Calculations on V2W (space group P-3m1) with DFT (r2SCAN) yield an interband ε2 (0.5 eV) of 96, an interband ε2 (0.75 eV) of 46, an interband ε2 (1 eV) of 28, an interband ε2 (1.25 eV) of 23, an interband ε2 (1.5 eV) of 23 and an interband ε2 (2 eV) of 24.
Calculations on Au$_{8}$Ge$_{2}$Bi (space group C2/m) with DFT (r2SCAN) yield an interband ε2 (0.5 eV) of 115, an interband ε2 (0.75 eV) of 90, an interband ε2 (1 eV) of 61, an interband ε2 (1.25 eV) of 39, an interband ε2 (1.5 eV) of 32 and an interband ε2 (2 eV) of 20.